{"compound": "ordered Ge0.75Si0.25O2", "space_group": "Cmmm", "method": "HSE", "calculated band gap [eV]": 4.27}
{"compound": "alpha-LiH2N", "space_group": "I-4", "system": "-1.5% biaxial strain in the (110) plane", "method": "GGA-PBEsol", "remark": "doubtful: two programs disagree under PBEsol", "directionally averaged hole effective mass (harmonic mean) [mₑ]": 3.663}
{"compound": "TaNbC2", "space_group": "P-6m2", "system": "-1.6% biaxial strain in the (0001) plane", "method": "PET-OMat-S (machine-learned potential)", "volume per atom [A^3/atom]": 11.4}
{"compound": "Ga2AlN2Sb", "space_group": "P3m1", "method": "PET-OMat-S (machine-learned potential)", "volume per atom [A^3/atom]": 18.0}
{"compound": "Sn2SSe", "space_group": "R-3m", "system": "on the lattice of Pb2SSe", "method": "GGA-PBE", "nearest-neighbor distance averaged over all atoms [Å]": 3.033, "Sn-site bond length averaged over the 6 nearest neighbours [Å]": 3.052}
{"compound": "PbCO4", "space_group": "I41md", "method": "GGA-PBE", "heat of formation [eV/atom]": -0.89}
{"compound": "NbSe2", "system": "sheet, +3% uniaxial strain along a shortest lattice vector", "method": "rev-vdW-DF2", "WF [eV]": 5.13}
{"compound": "zinc-blende ZnSe", "space_group": "F-43m", "method": "GGA-PBEsol", "G_VRH [GPa]": 29.37, "Young's modulus (Voigt–Reuss–Hill average) [GPa]": 76.69, "elastic stiffness c11 [GPa]": 89.99, "elastic stiffness c12 [GPa]": 53.61, "elastic stiffness c44 [GPa]": 40.50, "measured": "shear modulus 29.1 GPa, Young's modulus 67.2 GPa (polycrystal, 298 K, chemical vapour deposited), C11 85.9 GPa (298 K), C12 48.8 GPa (cubic, 293 K), C44 39.84 GPa (cubic, single crystal, 300 K, ultrasonic)"}